crystal, space group, system, method, remark, result, experiment
BaGa5, P6/mmm, -, MACE-MPA-0 (machine-learned potential), -, B0 40 GPa, -
(101) BaCaPb surface, P4/nmm, 8.9 Å slab, HISS, doubtful: the gap is so narrow that the bands may be crossed or inverted, "calculated direct gap Eg,dir 0.305 eV", -
CaLa2Se4, P2/m, "Ca-site Bi, substituted fraction x = 1/4", SevenNet-0 (machine-learned potential), -, substitutional energy 3.6 eV, -
Pt2Ni2GeSi, P4mm, "neutral Ni-on-Pt antisite (next to 1 Ge, 4 Ni, 4 Pt and 4 Si), 24-atom cell", GGA-PBEsol, -, N(E) within ~0.4 eV of EF 0.234 states/eV per atom, -
MnTiF6 (manganese hexafluorotitanate), Fm-3m, "(001) surface plane, 7.9 Å slab", PBEsol+SOC, -, net magnetic moment μ 0.6 μB per atom, -
C38-type manganese aluminum germanide, -, -, LDA, -, N(E) within ~0.4 eV of EF 0.463 states/eV per atom; spin polarisation near the Fermi level 3.61 %; highest spin magnetic moment among all atomic sites 2.418 μ_B, "ordered moment 1.7 μB (Cu2Sb type, for Mn, M(I) site)"
(110) Nb2Mo2CN3 surface, P2/m, 10.2 Å slab, HSE, -, work function φ 3.7 eV, -
BaAgAuSnSe4, C2, "neutral Ag vacancy, periodic cell with 32 atoms", HSE, -, calculated widest gap in the density of states around EF 0.938 eV; calculated energy gap between occupied and unoccupied states 0.000 eV, -